crystal; symmetry; system; theory; theoretical electronic band gap [eV]; expt.
Bi3S3O2; I4/mmm, no. 139; -; evGW@r²SCAN; 0.79; -
C8H8BrNO2; P2_1, no. 4; +2.25% shear strain between [100] and [010]; HSE06+D3(BJ); 3.35; -
U2SbN2; P-3m1, no. 164; -; GGA-PBEsol; 0.00; -
BaAl2SnO6; P4/mmm, no. 123; -; r²SCAN+SOC; 0.00; -
AuS2Cl; C222_1, no. 20; +1% uniaxial strain along [100], other dimensions held; HSE06+D3; 1.72; -
Zr3TaC2; P-3m1; -; HSE06 hybrid DFT; 0.00; -
karrooite (magnesium dititanate); Cmcm, no. 63; -1.6% biaxial strain in the (010) plane; MS2; 3.25; unstrained MgTi2O5 (Cmcm): band gap 3.6 eV (298 K)
RuCo2Pt5Ni2; P2/m, no. 10; -; HSE06 hybrid DFT; 0.00; -